Calculated properties

PBEsol on HSE06 geometries run on a-Al2O3-coated a-In3GaZn2O8, O vacancy (charge 0; 1.1 Å into the amorphous In3GaZn2O8 from the interface; nearest its centre are Ga at 1.8 Å, In at 1.9 Å and O at 2.7 Å) in a stack (remark: atoms' shifts narrowly missed their lab check; one small model of the interface; includes a wider rearrangement of the stack; atoms move off their sites) finished: initial-state Ga 2p BE with the defect minus that without it, for one atom 3.4 Å from the defect center = -0.30 eV, initial-state O 1s BE with the defect minus that without it, for one atom 3.4 Å from the defect center = -0.04 eV, initial-state Al 2p BE with the defect minus that without it, for one atom 3.4 Å from the defect center = -0.02 eV, initial-state Al 2p BE with the defect minus that without it, for one atom 3.6 Å from the defect center = 0.14 eV, initial-state O 1s BE with the defect minus that without it, for one atom 3.6 Å from the defect center = 0.04 eV, initial-state Zn 2p BE with the defect minus that without it, for one atom 4.5 Å from the defect center = 0.04 eV
PBEsol on HSE06 geometries run on SiO2/GaN (polar faces), N vacancy (charge -1; 1.3 Å into the GaN from the interface at the Ga face (0001) of GaN; nearest its centre are O at 0.3 Å, Ga at 2.0 Å and Ga at 2.0 Å) in a stack (remark: atoms' shifts narrowly missed their lab check; one small model of the interface; atoms move off their sites) finished: initial-state Ga 2p BE with the defect minus that without it, for one atom 3.6 Å from the defect center = -0.94 eV
PBEsol on HSE06 geometries run on a-SiO2-coated a-InGaZnO4, O vacancy with 2 N in place of 2 O beside it (charge +2; 1.1 Å into the amorphous InGaZnO4 from the interface; nearest its centre are In at 1.8 Å, N at 2.4 Å and N at 2.4 Å) in a stack (remark: atoms' shifts narrowly missed their lab check; one small model of the interface; includes a wider rearrangement of the stack; an unsure alignment) finished: initial-state Ga 2p BE with the defect minus that without it, for one atom 3.2 Å from the defect center = 0.79 eV, initial-state Zn 2p BE with the defect minus that without it, for one atom 3.3 Å from the defect center = 0.22 eV, initial-state Si 2p BE with the defect minus that without it, for one atom 3.4 Å from the defect center = -0.38 eV, initial-state O 1s BE with the defect minus that without it, for one atom 3.5 Å from the defect center = -0.11 eV, initial-state O 1s BE with the defect minus that without it, for one atom 3.6 Å from the defect center = 0.13 eV, initial-state O 1s BE with the defect minus that without it, for one atom 3.8 Å from the defect center = -0.23 eV